Computed values

- GeSb4Se8Sn (P2/m, #10): PET-OMat-S (machine-learned potential) formation energy -0.07 eV per atom